DFT results

formula; space group; functional; superconducting temperature at other mu star without 4f moments (0.10) [K]; superconducting temperature at other mu star without 4f moments (0.16) [K]
SmPtAs; P63/mmc; r²SCAN; 0.00; 0.00
NdMg12; I4/mmm; r²SCAN; 0.00; 0.00
ErNi2P2; I4/mmm; r²SCAN; 0.00; 0.00
TbRu2Si2; I4/mmm; r²SCAN; 0.00; 0.00
NdNi2In; Pmma; r²SCAN; 0.00; 0.00
TbCu4Al8; I4/mmm; r²SCAN; 0.00; 0.00
DyCuCd; P-62m; r²SCAN; 0.12; 0.00
rock salt thulium bismuthide; -; r²SCAN; 0.00; 0.00
TmPdIn; P-62m; r²SCAN; 2.5; 1.1